DFT results

- indium zinc oxide (amorphous, 1 In per 5 Zn), Zn atom (bonded to 4 O; 3.41 Å from the defect) at an O vacancy (charge +2; the missing O was bonded to 1 In and 3 Zn; nearest metals Zn at 2.4 Å, Zn at 2.5 Å, Zn at 2.7 Å, Zn at 3.1 Å and In at 3.1 Å): r2SCAN (remark: such values missed their lab check; a learned potential made the glass; includes a lasting rearrangement of the glass) zinc-67 quadrupolar coupling C_Q 15.7 MHz, quadrupolar asymmetry 0.79
- Si–N bond cleavage in Si(NHSiH₃)(NH₂)₂-NHSiH₃ (a silicon nitride cluster model) by OH⁻ with N(CH₃)₄⁺ in aqueous solution, extra explicit H2O: 3, etchant: 1 mol/L, preassociated, mechanism: associative: PBE0-D3(BJ)/SMD//B3LYP-D4 (remark: this method missed its lab check) ΔG(separated reactants → reactant complex) at 25 °C 20.9 kJ/mol, Gibbs energy of activation Δ‡G for TS1 measured from the isolated reactants (formation of the Si-O bond, 25 °C) 51.1 kJ/mol, Gibbs energy change from the separated reactants to the first intermediate (adduct) at 25 °C 24.5 kJ/mol, free energy of the hydrogen-transfer transition state TS2 with respect to the isolated reactants at 25 °C 51.1 kJ/mol, Gibbs free energy of the second intermediate (adduct) relative to the separated reactants at 25 °C 51.9 kJ/mol, Int3 adduct free energy vs. free reactants (25 °C) 48.0 kJ/mol
- lithium-doped ZnSe (F-43m) with a dopant concentration of 3.4×10²⁰ atoms/cm³ (1.56% of the zinc replaced), neutral dopants on a regular lattice, r2SCAN cell of the dopant-free crystal, SOC off: LAK on r²SCAN geometries (remark: not checked against measurements) Fermi level position below the valence band maximum of the undoped host at the same hole concentration with a jellium background 0.089 eV
- NH₃-assisted hydrolysis of the Si-H bond in Si(GeH₃)₃-H, a SiGe cluster model, in water, with 3 extra explicit water molecules and 1 M etchant, via an associative route: LC-ωPBE-D3(BJ)/SMD//B3LYP-D4 (remark: this method missed its lab check) ΔG(separated reactants → reactant complex) at 25 °C 27.6 kJ/mol, free energy of TS1 (Si–O formation with H transfer) relative to the isolated reactants at 25 °C 85.6 kJ/mol, ΔG of the adduct intermediate with respect to the separate reactants at 25 °C 73.0 kJ/mol, Gibbs energy change from the separated reactants to transition state 2 (Si–H bond scission accompanied by hydrogen transfer) at 25 °C 105.9 kJ/mol, Gibbs energy ΔG of the post-reactive complex relative to the reactants at infinite separation (25 °C) -25.6 kJ/mol
- sapphire (Al₂O₃), Cd substitutional on Al (CdAl), charge 0, spin 1/2, about C1 symmetry, nucleus: O with 3 Al at 1.87 to 2.01 Å and 1 Cd at 2.18 Å, with the most spin: HSE06 ¹⁷O hyperfine coupling (Axx + Ayy + Azz)/3 -40.7 MHz, anisotropic ¹⁷O hyperfine coupling constant b (A∥ = a + 2b) -50.3 MHz, eQV_zz/h at the ¹⁷O nucleus -4.85 MHz, η_EFG 0.59, ∫(ρ↑ − ρ↓) dV over the atom's Voronoi cell 0.299 electrons, s-orbital spin population in the atom's PAW sphere 0.007 electrons
- MoP (P-6m2), vacancy-assisted Os migration, occupying the Mo lattice site, associated with a missing Mo atom: optB86b-vdW on r²SCAN geometries (remark: the same calculation in r2SCAN missed its lab check; a structure wasn't relaxed in its final electronic state) activation energy of diffusion at a fixed vacancy concentration 3.75 eV
- O_i near the interfaces of the HfO₂/SiO₂/Si(110) stack, in amorphous SiO₂, 1.1 Å from interface 1 (SiO₂ on the top Si(110) surface), bonded to 2 Si for q = 0 and 2 Si for q = -2: HSE06 (remark: one site in one model; shallow levels aren't counted; the defect moves or rebonds away from this site) equilibrium charge state for any Fermi level position in the Si gap 0.00 e
- gas-phase dissociation Cr(CO)4(CNMe)⁺ → Cr(CO)3(CNMe) + CO⁺, CNMe: methyl isocyanide: ωB97M-V//ωB97X-D3(BJ) (remark: not checked against measurements; far from the other functionals; the double hybrid and the other functionals disagree; a ground state's spin is unsure) D(0 K) 9.23 eV
- Co substituting for Rh at the Σ3 (112)[1-10] symmetric tilt grain boundary in CsCl-type RhAl, one solute atom per 0.87 nm²: RPBE (remark: not checked against measurements) Rice-Wang change in work of separation per solute atom, solute left in its as-cleaved position (negative if embrittling) 0.25 eV
- β-Si₃N₄ (P6₃/m), Al–Al complex (AlSi–AlSi), charge -1, spin 1/2, about Cs symmetry, nucleus: Si with 4 N at 1.72 to 1.73 Å, 1.73 Å from the atom with the most spin: PBEsol on HSE06 geometries (remark: the isotropic part lacks core polarization) isotropic hyperfine constant a(²⁹Si) 22.1 MHz, axial component b of the ²⁹Si hyperfine tensor (A∥ = a + 2b) 0.46 MHz
- wurtzite GaN (P63mc), Cd on Ga's site next to Fe on Ga's site, charge 0, spin 2, about C1 symmetry, nucleus: N with 3 Ga at 1.95 to 1.97 Å and 1 Fe at 1.96 Å, 1.96 Å from the atom with the most spin: PBEsol on HSE06 geometries ¹⁴N isotropic hyperfine coupling constant 6.39 MHz, ¹⁴N anisotropic hyperfine constant b (A∥ = a + 2b) 1.34 MHz, ¹⁴N nuclear quadrupole coupling constant -0.73 MHz, ∫(ρ↑ − ρ↓) dV over the atom's Voronoi cell 0.197 electrons
- Zn_6/1T-PtSe₂ (monolayer), most stable flat-lying geometry: r²SCAN+rVV10 (remark: the flat form isn't level) minimum intra-cluster Zn-Zn bond length 2.39 Å, distance to the nearest surface Se atom 2.51 Å, qB(cluster) 1.68 e, net Hirshfeld spin moment of the cluster 0.0 Bohr magnetons, adhesion energy relative to the free cluster frozen in its supported geometry (positive = bound) 3.43 eV